First-principles data

compound & symmetry & case & theory & density of states within about 0.2 eV of the Fermi level [states/eV per atom] \\
\hline
HfTa3 & Cmmm & -3% uniaxial strain along [001] & LAK & 1.310 \\
Mo1 Sn1 Te6 Ti1 & Cm & - & rev-vdW-DF2 & 0.513 \\